SrV2(P2O7)2 (space group P-1, No. 2) by r2SCAN+U shifted to the HSE06 gap → principal refractive index at 589 nm (37° from b) 1.67, n (λ = 589 nm, E at 57° to c) 1.71, refractive index at 589 nm for light polarized at 40° to a 1.74